Calculations on the gas-phase reaction TeHMe → TeH + Me with ωB97M-V//PBE0-D3(BJ) (remark: spin-orbit coupling is treated only roughly) yield a bond dissociation enthalpy at 298 K of 216.7 kJ/mol, a reaction Gibbs energy, ΔrG, at T = 298 K and p = 1 bar of 178 kJ/mol, a reaction Gibbs energy, ΔrG, at T = 500 K and p = 1 bar of 152 kJ/mol and a reaction Gibbs energy, ΔrG, at T = 700 K and p = 1 bar of 125 kJ/mol.
With ωB97M(2)//PBE0-D3(BJ), we obtain for the gas-phase reaction Rh(tfac)3 → Rh(tfac)2 + tfac (tfac: trifluoroacetylacetonato) (remark: not checked against measurements) a bond dissociation enthalpy at 298 K of 318.0 kJ/mol.
Calculations on the gas-phase reaction SiH2Cl2 → SiH2Cl + Cl with PBE0-D3(BJ) yield a bond dissociation enthalpy at 298 K of 451.0 kJ/mol and a ΔS_rxn at 298 K and 1 bar of 140 J/(mol K).
Calculations on the gas-phase reaction Sr(NH2)2 → Sr(NH2) + NH2 with ωB97M-V//PBE0-D3(BJ) (remark: not checked against measurements) yield a bond dissociation enthalpy at 298 K of 311.9 kJ/mol, a reaction Gibbs energy, ΔrG, at T = 298 K and p = 1 bar of 273 kJ/mol, a reaction Gibbs energy, ΔrG, at T = 500 K and p = 1 bar of 246 kJ/mol and a reaction Gibbs energy, ΔrG, at T = 700 K and p = 1 bar of 220 kJ/mol.
Calculations on the gas-phase reaction Y(OH)3 → Y(OH)2 + OH with PBE0-D3(BJ) (remark: not checked against measurements) yield a bond dissociation enthalpy at 298 K of 496.7 kJ/mol and a ΔS_rxn at 298 K and 1 bar of 148 J/(mol K).
With PBE0-D3(BJ), we obtain for the gas-phase reaction Zr(MeCp)2Me(OMe) → Zr(MeCp)2Me + OMe (remark: not checked against measurements) a bond dissociation enthalpy at 298 K of 403.2 kJ/mol and a ΔS_rxn at 298 K and 1 bar of 185 J/(mol K).
With CCSD(T)//PBE0-D3(BJ), we obtain for the gas-phase reaction InH2Cl → InH2 + Cl (remark: not checked against measurements) a bond dissociation enthalpy at 298 K of 406.1 kJ/mol.
Calculations on the gas-phase reaction Zn(CF3)2 → Zn(CF3) + CF3 with ωB97M(2)//PBE0-D3(BJ) (remark: the same calculation in ωB97M-V missed its lab check) yield a bond dissociation enthalpy at 298 K of 300.7 kJ/mol.
With r2SCAN-D4//PBE0-D3(BJ), we obtain for the gas-phase reaction ReO3Et → ReO3 + Et a bond dissociation enthalpy at 298 K of 314.2 kJ/mol.
Calculations on the gas-phase reaction SeH(NiPr2) → SeH + NiPr2 with PBE0-D3(BJ) (remark: not checked against measurements) yield a bond dissociation enthalpy at 298 K of 187.1 kJ/mol and a ΔS_rxn at 298 K and 1 bar of 166 J/(mol K).
Calculations on the gas-phase reaction InH2(iBu) → InH2 + iBu with ωB97M-V//PBE0-D3(BJ) (remark: not checked against measurements) yield a bond dissociation enthalpy at 298 K of 257.8 kJ/mol, a reaction Gibbs energy, ΔrG, at T = 298 K and p = 1 bar of 206 kJ/mol, a reaction Gibbs energy, ΔrG, at T = 500 K and p = 1 bar of 170 kJ/mol and a reaction Gibbs energy, ΔrG, at T = 700 K and p = 1 bar of 134 kJ/mol.
Calculations on the gas-phase reaction TiBr → Ti + Br with r2SCAN-D4//PBE0-D3(BJ) (remark: a ground state's spin is unsure) yield a bond dissociation enthalpy at 298 K of 430.2 kJ/mol.